Computed values

Formula  System  Method  Remark  Result
amorphous SiO2 with 4.1 OH per nm²  band of the C-H stretch of CH2 bonded to C and N (the higher in wavenumber of 2 such; one mode per cell) at the reacting site before the step O-H* + O-Hf(NEtMe)3* → (O)2Hf(NEtMe)2* + HNEtMe (earlier: Hf(NEtMe)4 binds at O-H and loses NEtMe as HNEtMe), 1.5 nm² cell  DFT (PBEsol)  one small patch, and a learned potential made the glass  average length of the stretching bonds 1.112 Å
Si(100)-(2×1):H with one H bonded to each Si of every dimer  band of the antisymmetric Ru-C stretch of CH bonded to two C and Ru (mixed with the skeletal bend at CH bonded to two C and Ru; one mode per cell) at the reacting site after the step Si-H* + RuCp2 → Si-Ru(C5H5)* + CpH, supercell cross-section 1.2 nm²  rev-vdW-DF2  the product may have lower forms  average length of the stretching bonds 2.205 Å
β-phase Si₃N₄ (0001) surface with areal densities of 6.0 NH₂/nm² and 6.0 NH/nm²  band of the symmetric N-H stretch of hydrogen-bonded NH2 bonded to Si (the higher in wavenumber of 2 such; 2 modes per cell) at the reacting site after the step N-MoF5* + N2H4 → N-MoF4(NHNH2)* + HF (earlier: MoF6 binds at N-H and loses F as HF; one surface proton had also moved), supercell cross-section 1.5 nm²  r²SCAN+rVV10  the product may have lower forms  average length of the stretching bonds 1.011 Å; longitudinal Cartesian force constant between the bonded atoms 41.9 eV/Å²; H···F hydrogen bond distance 2.11 Å